At the DFT-PBEsol level, P substituting for As in CuAl3As2Se2 [P-4m2] (1 in 8) shows a ΔE_sub of -0.28 eV.
At the MACE-MPA-0 (machine-learned potential) level, HgHfTiAg [Cmm2] shows a bulk modulus K of 90 GPa.
At the hybrid DFT (HSE06) level, PdGdKO3 [No. 12] shows a theoretical maximum gap around the Fermi energy of 2.482 eV, a theoretical energy gap between occupied and unoccupied states of 2.482 eV and a largest atomic spin magnetic moment of 6.924 μ_B.
According to DFT (r2SCAN), a neutral Ba monovacancy in Pd3Ba4 [No. 220] (28-site supercell) has an average outward relaxation of the first-neighbor shell around the defect of 0.373 Å and a largest displacement magnitude among host-lattice atoms of 0.601 Å.
At the HSE03 level, Al4Sc3Y [No. 229] (remark: doubtful: it includes the strain energy of another functional's geometry) shows an energy of mixing ΔE_mix (reference states: YAl and ScAl, both in space group Pm-3m) of 30.43 meV atom⁻¹.
At the DFT-PBEsol level, Co substituting for Pt in Sr2PtH4 [I4/mmm] (1 in 5) (remark: doubtful: differences from other cells or methods may come from unequal k-meshes, smearings or other settings) shows a largest atomic spin magnetic moment of 0.951 μ_B.
At the DFT-PBEsol level, GaAlNi8Y4Ge6 [No. 121] shows an enthalpy of formation of -0.76 eV/atom.
At the r2SCAN+rVV10 level, dirubidium tetrachlorochromate [No. 139] shows a theoretical bandgap of 0.00 eV.
At the BEEF-vdW level, a substitutional Zr impurity at the Hf site (next to 10 Hf and 2 In) in InHf5 [No. 189] (1 in every 30 substituted) shows an average DOS within approximately ±0.4 eV of the Fermi level of 0.839 states/eV per atom.
At the optB88-vdW level, Al9CuMoW [No. 149] shows an average DOS within approximately ±0.4 eV of the Fermi level of 0.470 states/eV per atom.
According to DFT (r2SCAN), the Rh2Mo(001) surface [No. 62] (4.1 Å slab) has a mean nearest-neighbour distance of 2.506 Å, a separation of the film's two opposite outermost atomic planes of 2.790 Å and a shortest interatomic contact of 2.476 Å.
According to DFT (r2SCAN), the IrRu(11-20) surface [No. 187] (6.8 Å slab) has a mean nearest-neighbour distance of 2.562 Å, a separation of the film's two opposite outermost atomic planes of 5.185 Å and a shortest interatomic contact of 2.507 Å.
According to DFT-PBEsol, a substitutional Pb impurity at the In site in SnIn2MgAs4 [No. 121] (1 in every 10 substituted) has a ΔE_sub of 1.15 eV.
According to rev-vdW-DF2, the AgHf(001) surface [No. 129] (19.6 Å slab) has an average DOS within approximately ±0.2 eV of the Fermi level of 0.819 states/eV per atom.
At the DFT-PBEsol level, Cr4W3V [No. 123] shows a lowest zone-center optical phonon frequency (negative if imaginary) of 69.98 1/cm.
At the mBEEF level, a neutral Y monovacancy in ScYAsSe [No. 160] (52-atom host supercell, chemical potentials taken from the elemental phases) (remark: doubtful: it includes the strain energy of another functional's geometry) shows a formation energy E_f of 2.13 eV.